First-principles data

At the TASK on r2SCAN+rVV10 geometries level, a shorted capacitor of polar (Pca21) Hf0.5Zr0.5O2 (111) between Pt(111) electrodes (6 cation planes thick, ordered alloy, fcc Pt strained to fit the film, abrupt single-domain model, polarization counted from cubic fluorite, with 1 O removed for each outermost cation at its top interface, at the top electrode) (remark: the same calculation in r2SCAN+rVV10 missed its lab check; an electrode reconstructed; includes any change in the interface's bonding) shows a change in the electron barrier on polarization switching (pointing away from the electrode minus toward it) of 0.47 eV. According to PBEsol with a finer k-mesh on r2SCAN+rVV10 geometries, a short-circuited NiSi₂(111)/Al₀.₈₆B₀.₁₄N(0001)/NiSi₂(111) capacitor with a wurtzite film and Si-terminated electrodes (8 cation planes, ordered alloy with zigzag chains of the minority cation, fluorite-type NiSi₂ strained to the film, abrupt single-domain model) (remark: the same calculation in r2SCAN+rVV10 missed its lab check; the electrode is strained by up to 5.8%; an electrode reconstructed; includes any change in the interface's bonding) has a change in the electron barrier on polarization switching (pointing away from the electrode minus toward it) of -0.61 eV. According to RPBE on r2SCAN+rVV10 geometries, a short-circuited W(110)/wurtzite Al₀.₆₇Sc₀.₃₃N(0001)/W(110) capacitor (8 cation planes thick, ordered alloy with zigzag chains of the rarer cation, bcc W strained to fit the film, abrupt single-domain model, with 1/3 N removed for each outermost cation at its top interface, at the top electrode) (remark: the same calculation in r2SCAN+rVV10 missed its lab check; includes any change in the interface's bonding) has a change in the electron barrier on polarization switching (pointing away from the electrode minus toward it) of -0.16 eV. According to r2SCAN+rVV10, a shorted capacitor of tetragonal (P4mm) PbZr0.5Ti0.5O3 (001) between Rh-ended RhAl(001) electrodes (17 cation planes thick, ending in PbO, ordered alloy, CsCl-type RhAl strained to fit the film, abrupt single-domain model) (remark: this method missed its lab check; the electrode is strained by up to 5.2%; includes any change in the interface's bonding) has a change in the electron barrier on polarization switching (pointing away from the electrode minus toward it) of 0.42 eV and an effective screening length of 0.023 Å. According to PBEsol on r2SCAN+rVV10 geometries, a ferroelectric o-phase (Pca21) ZrO₂ (001) layer between two grounded Ti-terminated TiN (111) contacts (8 cation planes thick, rock-salt TiN strained to fit the film, abrupt single-domain model, polarization counted from cubic fluorite, with 1/2 F added for each outermost cation at its top interface, at the bottom electrode) (remark: the same calculation in r2SCAN+rVV10 missed its lab check; a band edge is near the Fermi level in r2SCAN+rVV10, so carriers may spill into the film; electrons in the film probably pin an interface's barrier; includes any change in the interface's bonding) has a change in the electron barrier on polarization switching (pointing away from the electrode minus toward it) of 0.47 eV. According to r2SCAN+rVV10, a short-circuited MIM structure (insulator: wurtzite Al₀.₈₆B₀.₁₄N(0001), electrodes: WSi₂(110)) (8 cation planes thick, ordered alloy with zigzag chains of the rarer cation, tetragonal WSi2 strained to fit the film, single domain) (remark: this method missed its lab check; an interface reacted; includes any change in the interface's bonding) has a change in the electron barrier on polarization switching (pointing away from the electrode minus toward it) of 0.51 eV and an effective screening length of 0.017 Å. At the RPBE on r2SCAN+rVV10 geometries level, a ferroelectric o-phase (Pca21) HfO₂ (001) layer between two grounded Ti-terminated TiN (111) contacts (8 cation planes thick, rock-salt TiN strained to fit the film, abrupt single-domain model, polarization counted from cubic fluorite, with 1 O added for each outermost cation at its top interface, at the bottom electrode) (remark: the same calculation in r2SCAN+rVV10 missed its lab check; includes any change in the interface's bonding) shows a change in the electron barrier on polarization switching (pointing away from the electrode minus toward it) of -0.20 eV. According to PBEsol on r2SCAN+rVV10 geometries, a ferroelectric o-phase (Pca21) Hf₀.₅Zr₀.₅O₂ (001) layer between two grounded N-terminated ZrN (111) contacts (film thickness 8 cation planes, ordered cation arrangement, misfit strain taken up by rock-salt ZrN, sharp interfaces, no domain walls, P measured from cubic fluorite) (remark: the same calculation in r2SCAN+rVV10 missed its lab check; the electrode is strained by up to 6.7%; an electrode reconstructed; includes any change in the interface's bonding) has a change in the electron barrier on polarization switching (pointing away from the electrode minus toward it) of -0.47 eV. According to TASK on r2SCAN+rVV10 geometries, a short-circuited Ru(0001)/ZrO₂(001)/Ru(0001) capacitor with a polar Pca2_1 film (8 cation monolayers, misfit taken up by straining the hcp Ru, atomically abrupt interfaces, no domain walls, polarization referred to the cubic fluorite structure) (remark: the same calculation in r2SCAN+rVV10 missed its lab check; the electrode is strained by up to 5.5%; includes any change in the interface's bonding) has a change in the electron barrier on polarization switching (pointing away from the electrode minus toward it) of -0.53 eV. According to TASK on r2SCAN+rVV10 geometries, a polar tetragonal (P4mm) PbZr₀.₅Ti₀.₅O₃(001) slab between the (001) faces of two short-circuited silver electrodes (16 cation planes thick, ending in (Zr,Ti)O2 below and PbO above, ordered alloy, fcc Ag strained to fit the film, single domain, at the bottom electrode) (remark: the same calculation in r2SCAN+rVV10 missed its lab check; sensitive to the k-mesh; an interface reacted; includes any change in the interface's bonding) has a change in the electron barrier on polarization switching (pointing away from the electrode minus toward it) of 1.85 eV. At the LDA on r2SCAN+rVV10 geometries level, a shorted capacitor of polar (Pca21) Hf0.5Zr0.5O2 (001) between RuAl(110) electrodes (8 cation planes thick, ordered alloy, CsCl-type RuAl strained to fit the film, abrupt single-domain model, polarization counted from cubic fluorite, with 1/2 F added for each outermost cation at its top interface, at the bottom electrode) (remark: the same calculation in r2SCAN+rVV10 missed its lab check; includes any change in the interface's bonding) shows a change in the electron barrier on polarization switching (pointing away from the electrode minus toward it) of -0.05 eV. At the RPBE on r2SCAN+rVV10 geometries level, a shorted capacitor of wurtzite Al0.67Sc0.33N (0001) between Ti-ended TiN(111) electrodes (8 cation planes thick, ordered alloy with zigzag chains of the rarer cation, rock-salt TiN strained to fit the film, abrupt single-domain model, with Pt in place of the metal of the electrode's first plane at its top interface, at the top electrode) (remark: the same calculation in r2SCAN+rVV10 missed its lab check; the electrode is strained by up to 5.6%; an electrode reconstructed; includes any change in the interface's bonding) shows a change in the electron barrier on polarization switching (pointing away from the electrode minus toward it) of -0.59 eV. At the r2SCAN+rVV10 level, a ferroelectric o-phase (Pca21) Hf₀.₅Zr₀.₅O₂ (001) layer between two grounded Ti-terminated TiN (111) contacts (8 cation planes thick, ordered alloy, rock-salt TiN strained to fit the film, abrupt single-domain model, polarization counted from cubic fluorite, with Pt in place of the metal of the electrode's first plane at its top interface, at the top electrode) (remark: this method missed its lab check; an electrode reconstructed; includes any change in the interface's bonding) shows a change in the electron barrier on polarization switching (pointing away from the electrode minus toward it) of -0.22 eV and an effective screening length of -0.020 Å. According to PBEsol on r2SCAN+rVV10 geometries, FE HfO₂(001) (Pca2_1) between Si-terminated MoSi₂(001) plates with no voltage across them (8 cation planes thick, tetragonal MoSi2 strained to fit the film, abrupt single-domain model, polarization counted from cubic fluorite) (remark: the same calculation in r2SCAN+rVV10 missed its lab check; includes any change in the interface's bonding) has a change in the electron barrier on polarization switching (pointing away from the electrode minus toward it) of -0.91 eV. According to LDA on r2SCAN+rVV10 geometries, FE ZrO₂(001) (Pca2_1) between Si-terminated NiSi₂(001) plates with no voltage across them (t_FE = 8 cation layers, NiSi₂ (fluorite type) strained to match the FE, single domain, abrupt electrode/FE interfaces, P = 0 for cubic fluorite) (remark: the same calculation in r2SCAN+rVV10 missed its lab check; the electrode is strained by up to 5.8%; an electrode reconstructed; includes any change in the interface's bonding) has a change in the electron barrier on polarization switching (pointing away from the electrode minus toward it) of -0.04 eV. According to TASK on r2SCAN+rVV10 geometries, a short-circuited W(110)/Hf₀.₅Zr₀.₅O₂(001)/W(110) capacitor with a polar Pca2_1 film (8 cation planes thick, ordered alloy, bcc W strained to fit the film, abrupt single-domain model, polarization counted from cubic fluorite, with Ti in place of the metal of the electrode's first plane at its top interface, at the bottom electrode) (remark: the same calculation in r2SCAN+rVV10 missed its lab check; a band edge is near the Fermi level in r2SCAN+rVV10, so carriers may spill into the film; electrons in the film probably pin an interface's barrier; includes any change in the interface's bonding) has a change in the electron barrier on polarization switching (pointing away from the electrode minus toward it) of -0.76 eV. At the PBEsol on r2SCAN+rVV10 geometries level, a shorted capacitor of polar (Pca21) Hf0.5Zr0.5O2 (001) between Nb(001) electrodes (8 cation planes thick, ordered alloy, bcc Nb strained to fit the film, abrupt single-domain model, polarization counted from cubic fluorite) (remark: the same calculation in r2SCAN+rVV10 missed its lab check; includes any change in the interface's bonding) shows a change in the electron barrier on polarization switching (pointing away from the electrode minus toward it) of 0.26 eV. At the RPBE on r2SCAN+rVV10 geometries level, a shorted capacitor of tetragonal (P4mm) BaTiO3 (001) between Ru(0001) electrodes (11 cation planes thick, ending in BaO, hcp Ru strained to fit the film, single domain) (remark: the same calculation in r2SCAN+rVV10 missed its lab check; an interface reacted; includes any change in the interface's bonding) shows a change in the electron barrier on polarization switching (pointing away from the electrode minus toward it) of -0.10 eV. According to LDA on r2SCAN+rVV10 geometries, a polar tetragonal (P4mm) PbZr₀.₅Ti₀.₅O₃(001) slab between the (001) faces of two short-circuited palladium electrodes (16 cation planes thick, ending in (Zr,Ti)O2 below and PbO above, ordered alloy, fcc Pd strained to fit the film, single domain, at the bottom electrode) (remark: the same calculation in r2SCAN+rVV10 missed its lab check; sensitive to the k-mesh; sensitive to spin; an interface reacted; includes any change in the interface's bonding) has a change in the electron barrier on polarization switching (pointing away from the electrode minus toward it) of 1.15 eV. At the TASK on r2SCAN+rVV10 geometries level, a short-circuited Mo(110)/wurtzite Al₀.₆₇Sc₀.₃₃N(0001)/Mo(110) capacitor (8 cation planes thick, ordered alloy with zigzag chains of the rarer cation, bcc Mo strained to fit the film, abrupt single-domain model, with 1/3 H added for each outermost cation at its top interface, at the bottom electrode) (remark: the same calculation in r2SCAN+rVV10 missed its lab check; includes any change in the interface's bonding) shows a change in the electron barrier on polarization switching (pointing away from the electrode minus toward it) of -0.35 eV. At the LDA on r2SCAN+rVV10 geometries level, a ferroelectric o-phase (Pca21) Hf₀.₅Zr₀.₅O₂ (001) layer between two grounded O-terminated RuO₂ (100) contacts (8 cation planes thick, ordered alloy, rutile RuO2 strained to fit the film, abrupt single-domain model, polarization counted from cubic fluorite, with 1/2 O removed and 1/2 F added for each outermost cation at its top interface, at the top electrode) (remark: the same calculation in r2SCAN+rVV10 missed its lab check; an electrode reconstructed; sensitive to spin; includes any change in the interface's bonding) shows a change in the electron barrier on polarization switching (pointing away from the electrode minus toward it) of 0.83 eV. According to spin-polarized r2SCAN+rVV10 on geometries relaxed without spin, a short-circuited RuAl(001)/Ga₀.₆₇Sc₀.₃₃N(0001)/RuAl(001) capacitor with a wurtzite film and Al-terminated electrodes (monodomain layer 8 cation planes thick, lower-fraction cation ordered into zigzag chains, abrupt junctions, RuAl (CsCl prototype) strained to be commensurate with the layer) (remark: the same calculation in r2SCAN+rVV10 missed its lab check; includes any change in the interface's bonding) has a change in the electron barrier on polarization switching (pointing away from the electrode minus toward it) of 0.20 eV. At the r2SCAN+rVV10 level, a shorted capacitor of polar (Pca21) Hf0.5Zr0.5O2 (001) on Ti-ended TiN(111) and under W(110) (8 cation planes thick, ordered alloy, rock-salt TiN and bcc W strained to fit the film, abrupt single-domain model, polarization counted from cubic fluorite, at the top electrode) (remark: this method missed its lab check; includes any change in the interface's bonding) shows a change in the electron barrier on polarization switching (pointing away from the electrode minus toward it) of -0.62 eV and an effective screening length of -0.051 Å.